Calculated properties

At the rev-vdW-DF2 level, a two-dimensional structure of SnGeSb4Te8 (space group C2/m) (2-layer slab) shows an ionization energy of 4.81 eV.